Calculated properties

Crystal & Symmetry & System & Functional & Valence band maximum below the vacuum level [eV] \\
\hline
sodium yttrium tetrafluoride (NaYF4) & - & (11-20) surface slab, about 8 Å thick ({110} on the underlying cubic axes), with Tl for the outermost Y & LDA & 8.09 \\
ordered PbS0.5Se0.5 & P4mm & (110) surface, 12.3 Å film & r²SCAN & 4.65 \\
MgZn5O6 (magnesium zinc oxide) & P31m & (10-10) surface, 14.8 Å film & PBE & 6.21 \\
boron monophosphide (BP) & P6_3/mmc & 2D sheet, 3 layers & HSE06 & 5.48 \\
hexagonal LaCl3 & P63/m & (0001) surface, 4.3 Å film & HSE06 & 9.22 \\
ordered InBr0.25Cl0.75 & - & 2D sheet & rSCAN & 5.28 \\
hexagonal lanthanum sesquioxide & - & (0001) surface, 12.1 Å film & PBE & 5.49 \\
ordered GeS0.5Se0.5 & - & 2D sheet & revPBE & 4.24 \\